Calculated properties

r²SCAN predicts that the Σ21 (111) twist grain boundary in fcc Au has a shortest gold-gold distance of 2.73 Å.